First-principles data

* Pt3AgAu in Cm: SOGGA (remark: doubtful: it includes the strain energy of another functional's geometry) energy of mixing from Pt3Au2 and Pt3Ag2 in the R-3m structure -9.396 meV/atom
* Pt9Ag2Au4 in P-1: DFT (r2SCAN) (remark: doubtful: it includes the strain energy of another functional's geometry) energy of mixing from Pt3Au2 and Pt3Ag2 in the R-3m structure -11.25 meV/atom